Computed values

Task: estimate the SevenNet-0+D3(BJ) (machine-learned potential) result for InGaSSe (space group P-6m2) (uniaxially strained by -2% along [0001]).
Answer: energy relative to the unstrained cell 1.089 meV/atom and uniaxial stress, positive in tension -0.714 GPa

Q: What does CHGNet 0.3.0 (machine-learned potential) give for Ba2InSbSe5 (space group Cmc21) (under biaxial strain of -1.5% in the (001) plane)?
A: The energy relative to the unstrained cell is 0.871 meV/atom and the mean in-plane stress, positive in tension is -0.319 GPa.

Task: estimate the CHGNet 0.3.0 (machine-learned potential) result for xifengite (Fe5Si3) (under biaxial strain of -2% in the (0001) plane).
Answer: energy relative to the unstrained cell 5.935 meV/atom and mean in-plane stress, positive in tension -3.968 GPa

Task: estimate the SevenNet-l3i5 (machine-learned potential) result for Ti4Si3Ge (space group P2/m) (+0.8% uniaxial strain along [001]) (remark: doubtful).
Answer: energy relative to the unstrained cell 0.255 meV/atom and uniaxial stress, positive in tension 0.710 GPa